Na5MoO4N in Cmcm
functional: r2SCAN
computed energy band gap: 3.0 eV

La₄In₃ in R3̄, No. 148
functional: r2SCAN
computed energy band gap: 0.0 eV

Pb2IrBr8 in P-1
functional: HSE06
computed energy band gap: 0.7 eV

Pt3CuB in C2/m
functional: r2SCAN
computed energy band gap: 0.0 eV

AgAsF₆ in R3̄, No. 148
functional: HSE06
computed energy band gap: 4.5 eV

ScZnSb₂ in Cm, No. 8
functional: r2SCAN
computed energy band gap: 0.0 eV

Sr₃Mn₂ScO₉ in P3̄m1, No. 164
functional: HSE06
computed energy band gap: 0.0 eV

Tl₂AgPaTe₄ in P2/m, No. 10
functional: HSE06
computed energy band gap: 0.8 eV

double perovskite Sr₂NdSbO₆
functional: HSE06
remark: 4f levels left out
computed energy band gap: 5.5 eV

HfFeIrIn in F4̄3m, No. 216
functional: r2SCAN
computed energy band gap: 0.0 eV

AgScTe₂ in P2/m, No. 10
functional: r2SCAN+rVV10
computed energy band gap: 0.6 eV

C₂₄H₃₆N₁₀Ni in P1̄, No. 2
functional: HSE06
computed energy band gap: 3.7 eV

CsTlRhCl₆ in P312, No. 149
functional: HSE06
computed energy band gap: 0.8 eV

Y3Al4Ge2 in C2/m
functional: r2SCAN
computed energy band gap: 0.0 eV

SnIBr in P3m1, No. 156
functional: HSE06
computed energy band gap: 2.6 eV

Fe₅Co₂Ni₃ in C2/m, No. 12
functional: r2SCAN
computed energy band gap: 0.0 eV

CsRb₂IrBr₆ in Pmmn, No. 59
functional: r2SCAN+rVV10
computed energy band gap: 2.0 eV

MgCd3Te4 in I-42m
functional: HSE06
computed energy band gap: 2.0 eV

YInTeSe in R3m, No. 160
functional: HSE06
computed energy band gap: 0.8 eV

CrCmS₃ in Pnma, No. 62
functional: HSE06
computed energy band gap: 1.2 eV

HgZrTeO₆ in P3̄1c, No. 163
functional: HSE06
computed energy band gap: 2.9 eV

Cs₂ScInI₆ in Fm3̄m, No. 225
functional: HSE06
computed energy band gap: 2.5 eV

Rb2LiPuBr6 in P21/c
functional: HSE06
computed energy band gap: 3.5 eV

Ba₂Cu₃MgF₁₄ in P1̄, No. 2
functional: r2SCAN
computed energy band gap: 0.4 eV

TlPbBiCl₆ in P3̄1c, No. 163
functional: HSE06
computed energy band gap: 3.7 eV

Ti₆TaRh₅ in Immm, No. 71
functional: r2SCAN
computed energy band gap: 0.0 eV

FeSi₃ in P2₁/m, No. 11
functional: HSE06
computed energy band gap: 0.0 eV

Fr₂CrBr₄ in I4/mmm, No. 139
functional: HSE06
computed energy band gap: 0.6 eV

InI₂Br in P1, No. 1
functional: HSE06
computed energy band gap: 2.6 eV

Au3SbTe in R3m
functional: HSE06
computed energy band gap: 0.0 eV

Ag₂UO₂(PO₄)₂ in C2/m, No. 12
functional: r2SCAN
computed energy band gap: 0.7 eV

Zr₃SnO₈ in I4̄2m, No. 121
functional: HSE06
computed energy band gap: 5.5 eV